Calculated properties

orthorhombic CuPS in Pnma, no. 62, (010) surface plane, 3.5 Å thick layer / r2SCAN+rVV10 / valence band maximum below the vacuum level 5.35 eV